{"compound": "θ-Al₂O₃", "system": "Taᵢ diffusion, path: the lowest for long-range travel along one line, charge +2", "method": "r²SCAN", "remark": "a rival form or path lies close; the supercell may bias an open shell's anisotropy; it may have changed its form; not checked against measurements", "migration barrier at -2% biaxial strain in the (001) plane [eV]": 1.801}